First-principles data

| crystal | space group | case | method | DOS within ~0.2 eV of E_F [states/eV per atom] |
|---|---|---|---|---|
| SrMgAg5 | I-4m2, tetragonal | +0.75% strain applied along the [001] axis | mBEEF | 0.367 |